Q: What does rev-vdW-DF2 give for SnBi2Sb2Te7 (space group P3m1, no. 156)?
A: The computed smallest direct gap is 0.153 eV.

Q: What does LAK give for ScGaAl2N4 (space group P-42m, no. 111)?
A: The computed smallest direct gap is 4.335 eV.

Q: What does HSE06 give for TiGeO4 (space group Cmmm) (on the lattice of SnGeO4)?
A: The computed smallest direct gap is 2.537 eV.

Q: What does HSE06@PBE give for LaSi2NbO8 (space group I-4m2, no. 119) (ε_biax = +1.6% in the (100) plane)?
A: The computed smallest direct gap is 4.254 eV.